Computed values

| crystal | case | functional | remark | result |
|---|---|---|---|---|
| the reaction CCHCH(C)O* → CCHCHO* + C* on Ru(0001) | - | optB88-vdW//rev-vdW-DF2 | not checked against measurements | reaction energy (each species adsorbed separately) -0.81 eV |
| AlH3Br* → AlH3* + Br* on Mo(110) | - | r2SCAN+rVV10//rev-vdW-DF2 | this method puts whole depositions too far uphill; a bond is so stretched that an adsorbate may be little more than its pieces | reaction energy (each species adsorbed separately) -0.27 eV |
| SiOCH model surface of methylated a-SiO2 (2.8 Si-CH3/nm², 1.4 OH/nm²) | reaction O-H* + Ta(NMe2)5 → O-Ta(NMe2)4* + HNMe2 (Ta(NMe2)5 = pentakis(dimethylamido)tantalum), A = 1.45 nm² per cell | r2SCAN+rVV10 | not checked against measurements; one patch of a glass that a learned potential made; the slab may have a lower form | reaction energy (from the separated reactants to the adsorbed products) -1.71 eV; reaction energy (from the separated reactants to the separated products) -1.38 eV; desorption energy of the gaseous product 0.32 eV |